First-principles data

crystal, symmetry, case, theory, remark, result, expt.
HfRh3, Pm-3m, "(111) surface, 4.5 Å film", RPBE, -, computed band gap 0.00 eV, "bulk HfRh3 (Cu3Au type, Pm-3m): band gap 0 eV (a metal, no gap)"
Cs6OBr3Cl, R-3c, -, PBEsol, -, mean electron mass 0.37 m_e, -
lead(II) selenide (PbSe), -, "(110) surface slab, about 13 Å thick, with cadmium in place of the outermost lead", LDA, -, electron affinity 5.22 eV, -
(100) Al4CuPt surface, I422, t_film = 6.1 Å, PBE, doubtful, density of states within about 0.2 eV of the Fermi level 0.520 states/eV per atom, -
Sn4Ge2Se3Te3, Pm, "Sb substituting for Te (site 1 of 3), 1 in 6", r²SCAN+rVV10, doubtful: it includes the strain energy of another functional's geometry, substitution energy 0.56 eV, -
(001) B11 CuTi surface, -, t_film = 5.8 Å, r2SCAN, -, density of states within about 0.2 eV of the Fermi level 2.111 states/eV per atom, -
SnSi7GeC7, R3m, -, LDA, -, energy of formation 0.21 eV/atom, -
Al3GaP4, P-43m, -, GFN1-xTB (tight binding), -, energy of mixing from GaP and AlP in the F-43m structure -35.36 meV/atom, -
C4Ge2Si5Sn, P3m1, "N incorporated on the C sublattice (N_{C}) (site 4 of 4), on 1 of 12 sublattice sites", GFN1-xTB (tight binding), -, density of states within about 0.4 eV of the Fermi level 0.169 states/eV per atom, -
4H-GeC, P63mc, under -2% of biaxial strain in the (0001) plane, AM05, -, computed widest gap near the Fermi level 1.955 eV; computed gap between filled and empty levels 1.955 eV, -
(100) matlockite-type BrFSr surface, P4/nmm, t_film = 10.4 Å, rVV10, -, electron affinity 1.95 eV, -
(010) O4TiW surface, Cmmm, t_film = 3.5 Å, PBE, -, density of states within about 0.2 eV of the Fermi level 0.749 states/eV per atom, -
NaAlTe2, Amm2, "Bi substituting for Te (4-fold site), 1 in 18", SevenNet-l3i5 (machine-learned potential), doubtful: it includes the strain energy of another functional's geometry, substitution energy 1.03 eV, -
C3Ge2, R3m, "freestanding sheet, 1-layer slab", SevenNet-l3i5 (machine-learned potential), doubtful: it includes the strain energy of another functional's geometry, energy of formation 0.86 eV/atom, -
B1 lead(II) telluride, -, "P incorporated on the Te sublattice (P_{Te}), on 1 of 16 sublattice sites", r2SCAN, -, lattice constant a 6.501 Å; mean distance from the doped site to its 6 nearest neighbours 3.016 Å; change in volume per atom -1.575 %, -
PS3Zn, C2/m, -, PBE+D3(BJ), -, volume 19.3 Å³/atom, -
K4ZnPAs, R3m, "(11-20) surface, 14.1 Å film", PW91, -, electron affinity 1.83 eV, -
GeNbSi3Ti3, Pm, -, PBE, -, density of states within about 0.4 eV of the Fermi level 0.573 states/eV per atom, -
La2CuO4, Fmmm, -, r2SCAN, -, density of states within about 0.4 eV of the Fermi level 0.128 states/eV per atom, -
Na2TaNbO6, P4/mmm, -, MACE-MPA-0 (machine-learned potential), -, shear modulus (Hill average) 99.75 GPa; Young's modulus (Hill average) 253.1 GPa; elastic constant C11 307.6 GPa; elastic constant C12 162.3 GPa; elastic constant C13 77.02 GPa; elastic constant C33 392.4 GPa, -
RuNiSi2, P21, -, PET-OMat-S (machine-learned potential), -, volume 12.3 Å³/atom, -
Cd2SSe, R-3m, -, optB86b-vdW, doubtful, density of states within about 0.4 eV of the Fermi level 0.140 states/eV per atom, -
NiSi4Ti3, Pm, "Ge incorporated on the Si sublattice (Ge_{Si}) (10-fold site), 6.25% Ge-doped", r2SCAN, -, density of states within about 0.4 eV of the Fermi level 0.510 states/eV per atom, -
(010) Ge2NbSi2W surface, Amm2, t_film = 4.7 Å, PBEsol, -, work function 4.52 eV, -